At the r²SCAN level, ScHf2Zr5 (space group No. 139) shows a volume-normalized absorption cross section of a small nanosphere in water (400–700 nm) of 17 μm²/μm³ and a volume-normalized absorption cross section of a small nanosphere in water (700–1350 nm) of 5.0 μm²/μm³.

At the r²SCAN level, Sc6RuSb2 (space group No. 189) shows a volume-normalized absorption cross section of a small nanosphere in water (400–700 nm) of 14 μm²/μm³ and a volume-normalized absorption cross section of a small nanosphere in water (700–1350 nm) of 7.0 μm²/μm³.

According to r²SCAN, NiRuIn2 (space group No. 123) has a volume-normalized absorption cross section of a small nanosphere in water (400–700 nm) of 21 μm²/μm³ and a volume-normalized absorption cross section of a small nanosphere in water (700–1350 nm) of 6.0 μm²/μm³.

At the r²SCAN level, Ti4O3N (space group No. 221) shows a volume-normalized absorption cross section of a small nanosphere in water (400–700 nm) of 28 μm²/μm³ and a volume-normalized absorption cross section of a small nanosphere in water (700–1350 nm) of 2.5 μm²/μm³.

According to r²SCAN, Sr2Pt4As3 (space group No. 119) has a volume-normalized absorption cross section of a small nanosphere in water (400–700 nm) of 18 μm²/μm³ and a volume-normalized absorption cross section of a small nanosphere in water (700–1350 nm) of 7.2 μm²/μm³.

At the r²SCAN level, SrPt6B2 (space group No. 191) shows a volume-normalized absorption cross section of a small nanosphere in water (400–700 nm) of 19 μm²/μm³ and a volume-normalized absorption cross section of a small nanosphere in water (700–1350 nm) of 6.2 μm²/μm³.

At the r²SCAN level, YNiSb2 (space group No. 129) shows a volume-normalized absorption cross section of a small nanosphere in water (400–700 nm) of 18 μm²/μm³ and a volume-normalized absorption cross section of a small nanosphere in water (700–1350 nm) of 6.1 μm²/μm³.

At the r²SCAN level, Sr5Zn2Sn5 (space group No. 12) shows a volume-normalized absorption cross section of a small nanosphere in water (400–700 nm) of 24 μm²/μm³ and a volume-normalized absorption cross section of a small nanosphere in water (700–1350 nm) of 6.2 μm²/μm³.